compound & symmetry & functional & E$_{f}$ [eV per atom] \\
\hline
Mn1 Nb3 Si2 Sn2 & P$\bar{6}$m2 & r2SCAN meta-GGA & -0.17 \\
BaAgNaSe2 & Cmme & TM & -1.06 \\